Task: estimate the DFT-PBEsol result for the V_{Hf}⁰ defect in Hf-Pd compound Hf₂Pd (I4/mmm) (27-atom supercell, Hf-rich conditions).
Answer: E_form 3.5 eV

Task: estimate the DFT-PBEsol result for CaCl2-type germanium(IV) oxide (Pnnm) (with -1% equibiaxial strain applied parallel to (100)).
Answer: length of lattice vector a 4.386 Å, cell length b 4.501 Å and unit cell dimension c 2.857 Å

Task: estimate the HSE06@PBE result for the (001) surface of LiAlO2 (P41212) (4.7 Å film).
Answer: ionisation energy 7.4 eV

Q: What does DFT (LDA) give for a (111) slab of dicesium tin hexaiodide (Fm-3m) (film thickness 20.9 Å)?
A: The computed bandgap energy is 0.0 eV.

Q: What does PBE+D3(BJ) give for a freestanding sheet of titanium tin selenide TiSnSe₄ (P2/m) (thickness 1 layer)?
A: The workfunction is 5.7 eV.

Task: estimate the PBE+U result for a (0001) slab of silver copper oxide AgCu₃O₂ (R-3m) (film thickness 12.3 Å) (remark: doubtful: it includes the strain energy of another functional's geometry).
Answer: E_surf 0.2 J/m²

Q: What does DFT-PBEsol give for the (11-20) surface of Hg4CdSeTe4 (R3m) (9.1 Å film)?
A: The conduction band minimum below the vacuum level is 4.3 eV.

Q: What does DFT-r2SCAN give for a (100) slab of tungsten molybdenum nitride WMoN (I-4m2) (film thickness 8.5 Å)?
A: The E_surf is 2.0 J/m².